Formula  Space group  Case  Functional  Remark  Result
Cs₂CuMnI₂Cl₄  No. 69  -  r2SCAN+rVV10  -  hole effective mass (harmonic mean over directions) 0.393 m_0; maximum spin magnetic moment on a single atom 4.261 μ_B
TaIrRh  No. 194  -  GGA-PBEsol  -  c33 535.0 GPa; c44 82.07 GPa; Hill-averaged Poisson ratio 0.332; aggregate compressional wave velocity VP 5.080 km s⁻¹; polycrystalline shear wave velocity 2.549 km s⁻¹; elastic Debye temperature θD 345.2 K
Pb₈Sn₄S₉BrSe₂  No. 8  near configuration  r2SCAN+rVV10  -  computed occupied-unoccupied gap 0.000 eV
PdGa₃Sn  No. 11  -  PET-MAD-S 1.6 (machine-learned potential)  without LO-TO splitting  highest-frequency Γ mode without LO–TO splitting 221 cm^-1
TaNbO5  Cc  neutral O vacancy (site 5 of 5), 28-atom cell  EV93  -  net μ_spin per cell 0.001 μ_B; maximum spin magnetic moment on a single atom 0.670 μ_B
In₅AsSb₄  No. 12  neutral v(Sb) center (site 1 of 2), 30-atom supercell, elemental reference states  GGA-PBEsol  -  E_form 0.40 eV
CdHg₂Zn₂Se₅(100) surface  No. 44  film thickness 8.3 Å  HSE  -  computed smallest direct gap 1.660 eV
Hg₂Mo₂O₇  No. 13  W(Mo) center, sublattice concentration 1/8  r²SCAN  -  a 6.040 Å; unit cell dimension b 3.962 Å; unit-cell parameter c 14.45 Å; avg. dopant–NN distance (4 neighbors) 1.833 Å; relative change in mean atomic volume -0.208 %
anticotunnite Li₂S  -  neutral v(Li) center (4-fold site), lithium-rich, 48 atoms/cell  SevenNet-l3i5 (machine-learned potential)  -  E_form 2.00 eV
Ca4Mg3  R-3  neutral Ca-on-Mg antisite, 28-atom cell  GGA-PBEsol  -  density of states N(E) averaged over approximately EF ± 0.4 eV 0.941 states/eV per atom
Cu₅Ge  No. 12  -  BEEF-vdW  -  density of states N(E) averaged over approximately EF ± 0.4 eV 0.298 states/eV per atom
Y4Ni3Bi8  P-4m2  neutral Bi-on-Ni antisite (site 3 of 3), 30-atom cell  r²SCAN  doubtful  density of states N(E) averaged over approximately EF ± 0.4 eV 0.479 states/eV per atom
VRu₂Zn(110) surface  No. 225  film thickness 6.3 Å  r²SCAN  -  work function φ 4.73 eV
ZrVN₂  No. 123  -  LDA  -  density of states N(E) averaged over approximately EF ± 0.4 eV 0.779 states/eV per atom; spin polarization near the Fermi level 31.62 %; maximum spin magnetic moment on a single atom 0.838 μ_B
Na₃Sr₃Sb₂Bi(101̄0) surface  No. 189  film thickness 14.2 Å  MS1  -  valence band maximum below the vacuum level 2.76 eV
Sc4Cu3AgO8  R-3m  -  HSE  -  alloy formation enthalpy from the R3̄m parent compounds ScCuO₂ and ScAgO₂ 11.89 meV atom⁻¹
Ba₂ZnBi₂  No. 36  -  GGA-PBEsol  -  ΔHf -0.73 eV per atom
CaAlSi(100) surface  No. 109  film thickness 8.4 Å  LDA  doubtful: it includes the strain energy of another functional's geometry  surface formation energy 1.08 J/m²
YSc₄Ir₅  No. 123  -  GGA-PBEsol  without LO-TO splitting  highest-frequency Γ mode without LO–TO splitting 335 cm^-1
CoAsO₄  No. 12  2D sheet, 4L  HSE06+D3  -  CBM depth below vacuum 5.22 eV
Ni₂H  No. 164  neutral v(H) center, 27-site supercell  OFR2  -  density of states N(E) averaged over approximately EF ± 0.4 eV 1.345 states/eV per atom; spin polarization near the Fermi level -32.38 %; net μ_spin per cell 4.454 μ_B; maximum spin magnetic moment on a single atom 0.351 μ_B
NiCu₆(001) surface  No. 12  film thickness 15.0 Å  r²SCAN  -  work function φ 4.52 eV
Sc8PdCu2  C2/m  -  GGA-PBEsol  -  density of states N(E) averaged over approximately EF ± 0.4 eV 0.982 states/eV per atom; Hill-averaged shear modulus GH 32.28 GPa; polycrystalline Young's modulus (Hill) 84.98 GPa; Hill-averaged Poisson ratio 0.316; aggregate compressional wave velocity VP 5.168 km s⁻¹; polycrystalline shear wave velocity 2.678 km s⁻¹
PtAuAg2  R-3m  (11-20) surface, 5.6 Å film  TM  doubtful: it includes the strain energy of another functional's geometry  surface formation energy 1.73 J/m²
Li₂WO₄(IV)  -  (001) slab, film thickness 12.5 Å  r2SCAN+D3(BJ)  -  surface formation energy 0.72 J/m²
TaPd₉Ga₂  No. 123  Al(Ga) center, sublattice concentration 1/8  GGA-PBEsol  -  density of states N(E) averaged over approximately EF ± 0.4 eV 0.491 states/eV per atom
Cu₃Si(111) surface  No. 221  film thickness 10.4 Å  PET-MAD-S 1.6 (machine-learned potential)  -  surface formation energy 1.16 J/m²
WGe₂  No. 139  Ni(Ge) center, Ni doping level: 5.56%  HISS  -  density of states N(E) averaged over approximately EF ± 0.4 eV 0.241 states/eV per atom
MgIrP  No. 157  neutral Oᵢ center, 27-site supercell  r²SCAN  -  density of states N(E) averaged over approximately EF ± 0.4 eV 0.231 states/eV per atom
Sc₃Ir₂Cu  No. 123  neutral Sc(Ir) center, 24-atom supercell, elemental reference states  GGA-PBEsol  -  E_form 2.83 eV
La6BiSb3Te2  P-1  neutral La vacancy (next to 3 Sb and 3 Te), 36-atom cell, from the pure elements  HSE  doubtful: it includes the strain energy of another functional's geometry  E_form 3.12 eV
Ba₄GeBr₄  No. 2  -  HSE  -  cell volume per atom 44.4 Å3/atom